DFT results

compound	space group	system	functional	remark	result	measured
nickel monocarbide	No. 164	-	r2SCAN+rVV10	-	cell volume per atom 9 Å³/atom	-
double perovskite LiBa2ReO6	No. 225	-	DD-r2SCANH with spin-orbit coupling	-	DD-r2SCANH minimum direct gap minus fundamental gap 0.05 eV	-
NiSn2Te3	No. 7	-	r2SCAN+rVV10	-	total magnetic moment per atom 0.0 μ_B/atom	-
BaBiCuF7	No. 7	-	r²SCAN	the magnetic order is undecided	largest local moment 0.77 Bohr magnetons; net magnetization 0.00 T; ferromagnetic stabilization energy relative to the lowest competing magnetic order 0.0 meV per magnetic atom	-
Sr4CoFeN4	No. 38	-	r²SCAN	-	cell volume per atom 18 Å³/atom	-
zinc blende boron arsenide	-	(110)-oriented surface	r²SCAN	-	VBM depth below vacuum 5.3 eV	-
BiCoGaO6	P-31c	-	r2SCAN+U+rVV10	-	largest local moment 0.92 Bohr magnetons; net magnetization 0.00 T; ferromagnetic stabilization energy relative to the lowest competing magnetic order -5 meV per magnetic atom	-
Li6O2(O2)	No. 10	-	r²SCAN	-	ΔHf -1.8 eV per atom	-
LiGaAl3As3Se2	No. 44	-	r²SCAN	-	D_calc 3.91 g/cm3; energy above the lowest-energy combination of other phases 13 meV per atom; cohesive energy Ec 3.72 eV per atom	-
orthorhombic indium monosulfide	-	-	r2SCAN+rVV10	-	D_calc 5.15 g/cm3; cohesive energy Ec 3.57 eV per atom	density = 5.2 g/cm³ (orthorhombic, 298 K)
Hf2TiNbGa2	No. 26	-	r²SCAN	-	G-modulus 59 GPa; elastic modulus 154 GPa	-
MnRuCuAl2	No. 107	-	r²SCAN	-	D_calc 6.73 g/cm3; energy above the lowest-energy combination of other phases 61 meV per atom; cohesive energy Ec 4.56 eV per atom; total DOS at the Fermi energy 0.46 per eV per atom	-
Cu2Fe2WS5	No. 2	-	r2SCAN+rVV10	-	total magnetic moment per atom 0.0 μ_B/atom	-
As2PoSe2	No. 166	-	r2SCAN+D4	-	bulk modulus B 32 GPa	-
Li2BeCl4	No. 227	-	r2SCAN0	-	total magnetic moment per atom 0.0 μ_B/atom	-
Ni2OH2	No. 1	-	r2SCAN+rVV10	-	D_calc 4.57 g/cm3; energy above the lowest-energy combination of other phases 55 meV per atom; cohesive energy Ec 4.05 eV per atom; total DOS at the Fermi energy 0.46 per eV per atom	-
Mg4SnO5	No. 139	-	r2SCAN+rVV10	-	D_calc 4.47 g/cm3; energy above the lowest-energy combination of other phases 52 meV per atom; cohesive energy Ec 5.16 eV per atom	-
Mn2ZnAl3	No. 51	(013)-oriented surface	r²SCAN	-	surface energy per unit area 1.2 J/m²	-
Sr3La2Sb4	No. 7	-	r²SCAN	-	cell volume per atom 35 Å³/atom	-
SiB2CS2	No. 160	-	r2SCAN+rVV10	-	D_calc 2.75 g/cm3; energy above the lowest-energy combination of other phases 43 meV per atom; cohesive energy Ec 5.63 eV per atom	-
BaNi3Se4	No. 12	-	r²SCAN	-	D_calc 5.39 g/cm3; energy above the lowest-energy combination of other phases 95 meV per atom; cohesive energy Ec 4.03 eV per atom	-
Sc3GaO4	P21/c	-	r²SCAN	-	ΔHf -3.2 eV per atom	-
Mn22RuB6	No. 8	-	r²SCAN	-	total magnetic moment per atom 0.3 μ_B/atom	-
K2ReCl2F4	No. 136	-	r²SCAN	-	D_calc 3.42 g/cm3; energy above the lowest-energy combination of other phases -4 meV per atom; cohesive energy Ec 4.09 eV per atom	-